Simulation summary

clean W(110), reaction [C6H5O]* + MoCl5 → Cl* + [C6H5O]MoCl4* at a full inhibitor layer of phenol (bound by phenol → C6H5O* + ½ H2; 2.7 per nm²), in-plane cell area 1.48 nm², pressure of the gas 10 Pa / transition-state theory on r2SCAN+rVV10 (remark: not checked against measurements; with estimated vibrations) / log10 of the back-reaction rate constant in s⁻¹ at 400 °C 1.3 / log10 of the reaction probability per surface collision at 400 °C 0.0
TiN(111), with a full layer of O in the places of the next N, and H on one O in three, reaction O-H* + MoO2(acac)2 → O-MoO2(acac)* + Hacac (MoO2(acac)2 = bis(acetylacetonato)dioxomolybdenum), 1.62 nm² cell, gas at 10 Pa / transition-state theory on r2SCAN+rVV10 (remark: this method missed its lab check on sticking probabilities; a structure isn't fully relaxed; other bonds change too; the path was followed in a higher electronic state) / log10 of the back-reaction rate constant in s⁻¹ at 250 °C 1.2 / log10 of the reaction probability per surface collision at 250 °C -7.1
clean Ru(10-10), reaction [C6H6N]* + MoCl5 → Cl* + [C6H6N]MoCl4* at a full inhibitor layer of aniline (bound by aniline → C6H6N* + ½ H2; 3.3 per nm²), in-plane cell area 0.92 nm², pressure of the gas 10 Pa / transition-state theory on r2SCAN+rVV10 (remark: not checked against measurements; each molecule is taken to wait as the bound ion; its electronic state is in doubt; r2SCAN+rVV10's magnetism here may be an artefact; with estimated vibrations) / log10 of the back-reaction rate constant in s⁻¹ at 400 °C 9.7
amine-functionalized monoclinic HfO2(001) bearing 3.8 bridging NH2 and 3.8 bridging OH groups per square nanometer, reaction N-H* + RuO4 → N-RuO3(OH)* (with one of the surface's N pulled off it and onto the Ru in the product's settled form), in-plane cell area 1.06 nm², pressure of the gas 10 Pa / transition-state theory on optB88-vdW//r2SCAN+rVV10 (remark: r2SCAN+rVV10 missed its lab check on sticking probabilities; the slab has a lower form) / log10 of the back-reaction rate constant in s⁻¹ at 250 °C -1.2